Formula & Case & Theory & Remark & Energy of the transition state relative to the gas-phase reactant [eV] \\
\hline
elementary step HCOOH* → COOH* + H* on N(CH₃)₂-covered Mo(321) with 3.6 preadsorbed N(CH₃)₂ per nm² & slab area 1.11 × 10⁻¹⁴ cm² per cell & RPBE//rev-vdW-DF2 & any barrier to entering the layer is left out & -0.04 \\
Ti(CH₃)Cl₃* → Ti(CH₃)Cl₂* + Cl* on Si-terminated C54-TiSi₂(111) with 5.9 I/nm² preadsorbed & slab area 1.36 × 10⁻¹⁴ cm² per cell & rev-vdW-DF2 & this method missed its lab check on clean surfaces' barriers; the layer has a lower arrangement that the search missed; any barrier to entering the layer is left out & -0.08 \\
the reaction Rh(acac)(cod)* → Rh(acac)* + cod* on Rh(111) precovered with 23.5 B per nm² & 1.57 nm² cell, acac: acetylacetonate, cod: 1,5-cyclooctadiene & rev-vdW-DF2 & this method missed its lab check on clean surfaces' barriers; the layer has a lower arrangement that the search missed; the barrier may be far too high, as the path may not begin at the reactant's lowest pose; the surface itself rearranges; the layer rearranges into a higher form than its reference, and a lower one may exist; the search may have missed a lower arrangement of the layer; the path may rise further; only an estimate, as no saddle converged & -1.96 \\
elementary step SiCl₄* → SiCl₃* + Cl* on the Si termination of tetragonal MoSi₂(112) at 6.5 nm⁻² Br precoverage & slab area 1.24 × 10⁻¹⁴ cm² per cell & RPBE//rev-vdW-DF2 & the layer has a lower arrangement that the search missed; the surface itself rearranges; the layer rearranges into a higher form than its reference, and a lower one may exist & 3.54 \\
reaction SiH3CH3* → SiH2CH3* + H* on Si-terminated MnP-type RhSi(011) (axes b < a < c) precovered with 8.8 CH3 per nm² & slab area 1.58 × 10⁻¹⁴ cm² per cell & RPBE//rev-vdW-DF2 & the layer has a lower arrangement that the search missed; the barrier may be too high, as the path starts above the reactants' lowest state; counts from the reactant's rearranged layer; the top may be too high, as its layer is in a higher form than the reactant's; the search may have missed a lower arrangement of the layer & 2.32 \\
reaction HI* → H* + I* on Ru(0001) precovered with 1.9 chd per nm² & 1.59 nm² cell, chd: 1,3-cyclohexadiene & r2SCAN+rVV10//rev-vdW-DF2 & the same calculation in rev-vdW-DF2 missed its lab check on clean surfaces' barriers; any barrier to entering the layer is left out; the saddle is mainly another motion than the bond's breaking & -0.70 \\
SiCl₄(ads) → SiCl₃(ads) + Cl(ads) on Si-terminated NbSi₂(101̄2) at an Cl precoverage of 9.1 nm⁻² & slab area 1.53 × 10⁻¹⁴ cm² per cell & RPBE//rev-vdW-DF2 & the layer has a lower arrangement that the search missed; the barrier may be too high, as the path starts above the reactants' lowest state; the surface itself rearranges; counts from the reactant's rearranged layer; the top may be too high, as its layer is in a higher form than the reactant's; the search may have missed a lower arrangement of the layer; may include a further rebuilding of the surface; the barrier may be too low, as DFT didn't follow the whole path & 3.10 \\
SiH₃CH₃* dissociation to SiH₂CH₃* and H* on the Ni/Si-terminated NiSi(111) surface at a preadsorbed CH₃ coverage of 5.2 nm⁻² & slab area 1.16 × 10⁻¹⁴ cm² per cell & RPBE//rev-vdW-DF2 & any barrier to entering the layer is left out; DFT didn't follow the whole path & 1.25 \\
SiCl₄* → SiCl₃* + Cl* step on Co/Si-terminated CoSi(100) carrying 0.6 preadsorbed 1,4-diisopropyl-1,4-diazabutadiene (iPr-dad) ligands per nm² & 1.56 nm² cell, iPr-dad: 1,4-diisopropyl-1,4-diazabutadiene & RPBE//rev-vdW-DF2 & any barrier to entering the layer is left out; DFT didn't follow the whole path & 1.00 \\
reaction Ru(chd)(CO)3* → Ru(CO)3* + chd* on Al-terminated RuAl(100) precovered with 1.2 chd per nm² & 1.61 nm² cell, chd: 1,3-cyclohexadiene & RPBE//rev-vdW-DF2 & a lower path may have been missed; any barrier to entering the layer is left out; DFT didn't follow the whole path & 1.15 \\
the reaction Ir(EtCp)(chd)* → Ir(cyclo[C(CHCH3)CHCHCHCH])(chd)* + H* on Ir(211) precovered with 7.7 CO per nm² & 1.82 nm² cell, chd: 1,3-cyclohexadiene & optB88-vdW//rev-vdW-DF2 & the same calculation in rev-vdW-DF2 missed its lab check on clean surfaces' barriers; the barrier may be far too high, as the path may not begin at the reactant's lowest pose & -0.69 \\
decomposition of TaBr₅* to TaBr₄* + Br* over silicon-terminated TaSi₂(101̄2) with preadsorbed hydrogen (13.8 atoms/nm²) & slab area 1.53 × 10⁻¹⁴ cm² per cell & r2SCAN+rVV10//rev-vdW-DF2 & the same calculation in rev-vdW-DF2 missed its lab check on clean surfaces' barriers; any barrier to entering the layer is left out & -0.46 \\